When ScAlN₂ (P3m1) (external pressure of 10 GPa) is calculated with PBE0, the theoretical smallest direct gap is 4.025 eV.

When MgIn2SnO6 (P-6m2) is calculated with GGA-PBE, the volume is 13.1 Å³/atom.

When Co₄GeSi₃ (R3) is calculated with GGA-PBEsol, the volume is 10.9 Å³/atom.

We ran GFN1-xTB (tight binding) on TiSi₅C₆ (P3m1) and found that its theoretical smallest direct gap is 0.850 eV.

We ran GGA-PBE on Cd₃Hg₂Te₅ (R3m) and found that its lattice constant a is 4.696 Å, its lattice constant c is 57.36 Å, its density is 6.259 g/cm³, its mean distance to the nearest neighbour is 2.871 Å, its shortest distance from Cd to its first shell of neighbours is 2.867 Å and its longest distance from Cd to its first shell of neighbours is 2.873 Å.

When TaNbO₅ (P2₁/m) (applied [100]–[010] shear of +1.12%) is calculated with GGA-PBE, the hole mass (harmonic mean over directions) is 2.246 m_e.

We ran revPBE on C15 MgZn2 (Fd-3m) (remark: without LO-TO splitting) and found that its highest zone-center phonon is 281 cm-1.

We ran GGA-PBEsol on Pb₅HgSe₅Te (P3m1) and found that its formation energy is -0.32 eV/atom.

When Bi2SbTe3 (P-3m1) is calculated with LDA (remark: doubtful: it includes the strain energy of another functional's geometry), the formation energy is -0.05 eV/atom.

We ran PBEsol+U on magnesium zirconate (P4mm) and found that its theoretical smallest direct gap is 2.722 eV.

In the lab, unstrained AlSb (sphalerite, F-43m) shows a density of 4.218 g/cm³. In the lab, unstrained AlSb (zincblende, F-43m) shows a = 6.136 Å (298 K). We ran GGA-PBEsol on aluminum antimonide (F-43m) ((111) biaxial strain, ε = +1.5%) and found that its lattice constant a is 6.213 Å, its density is 4.120 g/cm³, its mean distance to the nearest neighbour is 2.674 Å, its shortest distance from Sb to its first shell of neighbours is 2.674 Å, its longest distance from Sb to its first shell of neighbours is 2.696 Å and its strain normal to the (111) plane is -0.834 %.

We ran vdW-DF on Ag₂Sn₃ (P-3m1) and found that its density of states within about 0.2 eV of the Fermi level is 0.443 states/eV per atom.

We ran GLLB-SC on CuPt-type InGaP₂ ((0001) biaxial strain, ε = +1.5%) and found that its hole mass (harmonic mean over directions) is 0.214 m_e.

When Ti₄CN₃ (Cmmm) ((100) biaxial strain, ε = -0.5%) is calculated with GGA-PBEsol, the density of states within about 0.2 eV of the Fermi level is 0.350 states/eV per atom, the energy relative to the unstrained cell is 0.992 meV/atom and the mean in-plane stress, positive in tension is -3.192 GPa.

We ran rev-vdW-DF2 on SiTeH2 (P4/mmm) and found that its formation energy is 0.27 eV/atom.

When a sheet of Ge₂SSe is calculated with GGA-PBE, the electron affinity is 3.34 eV.